First-principles data

r2SCAN ΔSCF on r2SCAN+rVV10 geometries run on wurtzite ZnO(10-10) fluorinated to 11.9 F/nm², F atom (in F5Mo; bonded to Mo; one of 3 alike) of reacted MoF6 (split into F5MoO (with O from the slab, on Zn) and F (on Zn)), surface concentration Γ = 0.75 nm⁻² (remark: its lab check passed, but had no case like this; the surface is metastable, as it has a lower form; other products may be lower; less sure, as electrons probably drifted into a level that the hole pulls down) finished: F 1s core ionization energy (relative to the vacuum level of the surface with no adsorbate, calibrated using one experimental peak) = 691.92 eV
HSE06 ΔSCF on r2SCAN+rVV10 geometries run on amino-functionalized (001) facet of monoclinic-phase HfO2, carrying 3.8 NH2 bridges and 3.8 OH bridges per nm², F atom (bonded to Si; one of 2 alike) of intact adsorbed SiF4, surface concentration Γ = 0.95 nm⁻² (remark: its lab check passed, but had no case like this; the surface is metastable, as it has a lower form) finished: F 1s core ionization energy (relative to the vacuum level of the surface with no adsorbate, calibrated using one experimental peak) = 689.90 eV
HSE06 ΔSCF on r2SCAN+rVV10 geometries run on GaN(10-10), with one F on each top Ga and one H on each top N, surface F atom (bonded to Mo of the adsorbate; 2.6 Å above the adsorbate-free surface's top heavy atom) beside reacted MoO2Cl2 (turned into Cl2FMoO2 (with F from the slab, on F and Ga)), surface concentration Γ = 1.01 nm⁻² (remark: its lab check passed, but had no case like this; other products may be lower) finished: F 1s core ionization energy (relative to the vacuum level of the surface with no adsorbate, calibrated using one experimental peak) = 690.38 eV
PBEsol ΔSCF on r2SCAN+rVV10 geometries run on pristine Si0.5Ge0.5(100) with buckled dimers in a p(2×2) arrangement, F atom (in BF2; bonded to B; one of 2 alike) of reacted BF3 (split into BF2 (on Ge) and F (on Si)), surface concentration Γ = 0.82 nm⁻² (remark: its lab check passed, but had no case like this; one random arrangement of the alloy; other products may be lower) finished: F 1s core ionization energy (relative to the vacuum level of the surface with no adsorbate, calibrated using one experimental peak) = 692.00 eV